Simulation summary

Within HSE06, H-decorated O vacancy near the interface of amorphous HfO2 on amorphous SiO2 (at a depth of 5.5 Å in amorphous HfO2 from interface 1) (remark: one site in one model; a lower structure may be missing; the passivant doesn't stay bonded at the defect; not checked against measurements) is found to have an E_b (positive if bound) vs. interstitial H 3.8 Å into amorphous HfO2, E_F at the valence band maximum of amorphous HfO2 of 0.01 eV and an E_B, positive when bound, relative to interstitial H 3.8 Å deep in amorphous HfO2, E_F at the centre of the amorphous HfO2 gap of 0.01 eV.